First-principles data

wurtzite GaN (P6₃mc), nitrogen self-interstitial (Nᵢ), charge +1, spin 1, about Cs symmetry, nucleus: Ga with 4 N at 1.90 to 1.96 Å, 1.96 Å from the atom with the most spin | r2SCAN on HSE06 geometries | nuclear quadrupole coupling constant (NQCC) of gallium-69: 42.4 MHz | N↑ − N↓ in the atom's Voronoi cell: 0.034 electrons